First-principles data

| formula | symmetry | functional | span of the voltage stability range referenced to Li [V] |
|---|---|---|---|
| RbLiCl2 | Cmcm | r2SCAN0 | 4.16 |